According to DFT (PBE), a Fe2O3(0001) slab in R-3c (t_film = 8.9 Å) has a total magnetic moment per atom of 1.19 μB per atom.